First-principles data

Compound	Space group	Case	Functional	Result
ordered Cd₀.₆Zn₀.₄S	Cm, #8	Ga on the Cd site (site 2 of 3), 1 in every 9 substituted	PET-OMat-S (machine-learned potential)	substitution energy 0.31 eV
IrBiO₄	P1̄, #2	neutral vacancy on the Ir sublattice, 36-atom host supercell, chemical potentials taken from the elemental phases	PBEsol	formation energy 5.38 eV
Y₂CoZn(110) surface	Fm3̄m, #225	12.0 Å thick film	HSE06	density of states within about 0.2 eV of the Fermi level 0.616 states/eV per atom
AuAgIn	-	(001) film, about 9 Å thick	PBEsol	density of states within about 0.2 eV of the Fermi level 0.300 states/eV per atom